Computed values

C18H16O5 (space group P-1) by r2SCAN+rVV10 → volume 9.0 Å³/atom